According to LAK on r2SCAN geometries, an O atom (bonded to 1 In, 1 Ga and 1 Zn; 3.88 Å from the defect) at an O vacancy holding one H (charge +1; as H on metal; the missing O was bonded to 2 In, 1 Ga and 1 Zn; nearest metals In at 2.0 Å, Zn at 2.1 Å, Ga at 2.2 Å, In at 2.8 Å and Zn at 3.2 Å) in amorphous-phase InGaZnO₄ (remark: such values missed their lab check; a learned potential made the glass) has a ¹⁷O quadrupole coupling C_Q (eQV_zz/h) of 5.07 MHz.